hydroxylated (-111) surface of monoclinic HfO2 with 2.3 terminal and 2.3 bridging OH groups per nm², Ge atom (in Cl3Ge; bonded to 3 Cl, and to 3 O of the surface) of reacted GeCl4 (split into Cl3Ge (on Hf and O) and Cl (on Hf)), θ = 0.76 nm⁻² / r²SCAN+rVV10 (remark: other products may be lower) / shortest Ge–Cl bond length 2.18 Å / largest bond length d(Ge–Cl) 2.37 Å / length of the shortest bond from germanium to surface oxygen 1.82 Å / d_max(Ge–O_surf) 2.03 Å / height relative to the topmost heavy atom of the surface before adsorption 0.1 Å